DFT results

1. GaPt3Y4 (Pmm2, no. 25): r2SCAN meta-GGA C11 123 GPa, C12 82.7 GPa, C13 71.3 GPa, C22 136 GPa, C23 89.3 GPa, C33 153 GPa
2. SnAuYb (Imm2, no. 44): r2SCAN meta-GGA C11 152 GPa, C12 38.5 GPa, C13 78.0 GPa, C22 83.9 GPa, C23 39.8 GPa, C33 150 GPa
3. La4PtSn3 (Pmm2): r2SCAN meta-GGA C44 18.5 GPa, C55 17.6 GPa, C66 50.8 GPa
4. Ni9CuSi2 (P4/mmm): r2SCAN meta-GGA C11 306 GPa, C12 185 GPa, C13 186 GPa, C33 306 GPa, C44 142 GPa, C66 138 GPa
5. InPS4 (P-1, no. 2): r2SCAN+rVV10 C11 81.3 GPa, C12 18.1 GPa, C13 11.1 GPa, C22 29.8 GPa, C23 6.1 GPa, C33 32.2 GPa
6. IrCo3 (Imm2, no. 44): r2SCAN meta-GGA C11 314 GPa, C12 123 GPa, C13 228 GPa, C22 434 GPa, C23 156 GPa, C33 396 GPa
7. Mg8IrPd2 (Immm): r2SCAN meta-GGA C11 111 GPa, C12 58.4 GPa, C13 60.1 GPa, C22 95.0 GPa, C23 63.7 GPa, C33 95.1 GPa
8. Co3Mn (Immm, no. 71): r2SCAN meta-GGA C11 277 GPa, C12 128 GPa, C13 132 GPa, C22 359 GPa, C23 55.1 GPa, C33 360 GPa
9. Sn2SrBaSe4 (P2/m, no. 10): r2SCAN+rVV10 C46 16.9 GPa
10. RbC4O2N2H3S (C2/m, no. 12): r2SCAN meta-GGA C11 20.0 GPa, C12 5.5 GPa, C13 12.0 GPa, C22 85.7 GPa, C23 14.1 GPa, C33 36.0 GPa
11. AuV8Nb3 (P3m1, no. 156): r2SCAN meta-GGA C11 280 GPa, C12 136 GPa, C13 128 GPa, C33 259 GPa, C44 57.7 GPa, C14 -0.2 GPa
12. CH3KO4S (P21/c, no. 14): r2SCAN+rVV10 C11 30.3 GPa, C12 12.5 GPa, C13 15.8 GPa, C22 44.6 GPa, C23 11.6 GPa, C33 46.9 GPa